Calculated properties

RPBE predicts that W replacing Si at the Σ5 (310) symmetric tilt boundary about [001] in fluorite-structured CoSi2 (one solute atom per 0.89 nm²) (remark: not checked against measurements; the fracture surfaces are metastable; the host has moments that may be an artifact) has a Rice-Wang change in work of separation per solute atom, solute at its most stable site on either fracture surface (negative if embrittling) of -1.10 eV.

HSE06 (partly with r²SCAN force constants) + T-matrix gives a Be_C center in diamond (C) (charge +1, 3 unpaired electrons) (remark: not checked against measurements; leaves out scattering by the defect's spin or reorientation; from a small supercell, whose images affect the defect strongly) a minimum resonant phonon-scattering frequency, sharp or broad, from the phase shifts δ(ω) of 15 THz.

r²SCAN+rVV10 predicts that S-doped anatase TiO2 (1 S replacing O per 16 f.u.) (stress-free, space group P1, the ideal anatase cell's axes a ≤ b) (remark: not checked against measurements; functionals give different space groups) has a unit-cell dimension a of 3.776 Å, a lattice constant b of 3.815 Å, a c-axis lattice constant of 9.593 Å, a V/f.u. of 34.55 Å3 and a largest deviation of α, β or γ from 90° of 0.4 degrees.

r²SCAN with half a core hole gives the mean spectrum of 8 random O atoms in amorphous InGaZnO_x (In/Ga/Zn molar ratio 2/3/1) (defect-free, quenched sample 3, 1 eV broadening, energy scale calibrated to ZnO's measured peak) (remark: not checked against measurements; a learned potential made the glass) an O K-edge XANES peak cross-section (only peak) of 0.99 Mb.

r2SCAN predicts that Al on Zn's site next to N on Te's site in ZnTe (space group F-43m) (charge 0, C3v symmetry, local vibrational mode: the 4th highest of 4 found about its light atoms, 2-fold degenerate) (remark: further local modes may be missing) has a vibrational frequency in the harmonic approximation of 256 1/cm.

r²SCAN ΔSCF on r²SCAN+rVV10 geometries gives an Al atom (bonded to 3 C, and to O of the surface) of intact adsorbed AlMe3 on clean amorphous Al2O3 (coverage 0.90 per nm²) (remark: its lab check passed, but had no case like this; one small patch, and a learned potential made the glass; at best metastable, as a reacted form is lower) an Al 2p3/2 binding energy shift relative to the substrate peak of -1.00 eV, an initial-state part of BE(Al 2p3/2) − BE(substrate Al 2p3/2) of -1.16 eV and a ΔBE_final(Al 2p3/2) vs. substrate peak of 0.16 eV.

r2SCAN predicts that an O atom (bonded to 4 In; 3.37 Å from the defect) at interstitial H (charge -1; as a hydroxyl; nearest metals Ga at 2.4 Å, In at 2.6 Å, In at 2.7 Å, In at 2.8 Å and In at 2.9 Å) in a-In-Ga-O (cation ratio In:Ga = 3:1) (remark: not checked against measurements; a learned potential made the glass; metals trap two of the electrons, and in HSE06 such forms are almost never as stable as charge +1; includes a lasting rearrangement of the glass; without the cell's charged background, about 0.2 eV higher per unit of positive charge; with the core hole its sign may differ) has an initial-state ΔBE(O 1s) vs. the O mean in the defect-free film of -0.02 eV and an initial-state O 1s core-level shift (CLS) from the same atom's binding energy in the pristine structure of 0.20 eV.

DD-PBE0 on HSE06 geometries gives a nearest-neighbor In_Hf–Li_i pair in monoclinic HfO2 (charge +1, spin 1/2, about C1 symmetry, nucleus: O with 2 Hf at 2.06 to 2.13 Å, 1 Li at 2.13 Å and 1 In at 2.15 Å, 4.95 Å from the atom with the most spin) a ¹⁷O isotropic hyperfine coupling constant of -4.33 MHz, a ¹⁷O anisotropic hfi parameter (A∥ − a)/2 of -4.30 MHz and a local spin population from Voronoi analysis of 0.024 electrons.

ωB97X-D3(BJ) predicts that an intermediate of the gas-phase ligand exchange ScCp2Cl + Zn(C2H5)2 → Sc(C2H5)Cp2 + Zn(C2H5)Cl (singlet, with both the old and the new bonds, off the path) has a Sc–Cl distance (bond broken in the reaction) of 2.50 Å, a bond order (Mayer) of the Sc–Cl bond broken on going from reactants to products of 0.66, a Zn–C distance (bond broken in the reaction) of 2.06 Å, a bond order (Mayer) of the Zn–C bond broken on going from reactants to products of 0.67, a Sc-C internuclear distance for the bond formed in going from reactants to products of 2.51 Å and a Mayer bond order of the Sc–C bond formed in the reaction of 0.41.

LDA + Kubo-Greenwood on PBEsol geometries gives randomly distributed substitutional Sb on Al sites in cubic Al3Sc (space group Pm-3m) (12.0 per 100 lattice sites, or 16% of the Al sites, atoms at rest, averaged over directions) a residual resistivity ρ0 of 36.5 μΩ-cm and a residual electrical resistivity normalized by defect concentration of 3.0 μΩ cm per % of sites.

HSE06 gives N on O's site next to Si on La's site in hexagonal La2O3 (space group P-3m1) (charge -1, spin 1/2, on the O site with 4 La at a mean 2.39 Å, about C1 symmetry, nucleus: O with 4 La at 2.32 to 2.42 Å, 4.61 Å from the atom with the most spin) (remark: this charge is never the stable one; the cell is far too small for this state) a ¹⁷O isotropic hyperfine coupling constant of -2.43 MHz, a ¹⁷O anisotropic hfi parameter (A∥ − a)/2 of -4.13 MHz, an oxygen-17 quadrupole coupling constant (QCC) of 0.92 MHz, a quadrupolar asymmetry parameter ηQ of 0.78, a local spin population from Voronoi analysis of 0.079 electrons and a local p-channel spin population (PAW-sphere projection) of 0.016 electrons.

CCSD(T) with measured sublimation enthalpies gives the reaction Ir(hfac)(CO)2(g) + 5/2 O3(g) → Ir(s) + CF3CHO(g) + 3/2 CF2O(g) + 1/2 CO2(g) + 3 CO(g) + 5/2 O2(g) (hfac: hexafluoroacetylacetonate) a ΔHr at 298 K of -7.17 eV.